## 2D heterostructure PbBi<sub>2</sub>Te<sub>4</sub>/BiClTe
HSE06 with a spin-orbit shift results
calculated band gap E<sub>g</sub> of BiClTe: 1.337 eV
calculated band gap E<sub>g</sub> of PbBi<sub>2</sub>Te<sub>4</sub>: 0.449 eV

## Zr2Co3Zn (space group R-3m)
r2SCAN results
mean-field transition temperature T<sub>MF</sub>: 939 K
paramagnetic Curie temperature θ<sub>p</sub>: 936 K

## Sm2Pd2In (space group P4/mbm)
r2SCAN results
E<sub>f</sub>: -0.91 eV/atom

## Ga<sub>2</sub>Pt<sub>2</sub>YZn (space group #164)
r2SCAN results
V<sub>zz</sub> at the Pt nucleus: 16.1 ×10²¹ V/m²
asymmetry parameter η of the Pt EFG tensor: 0.00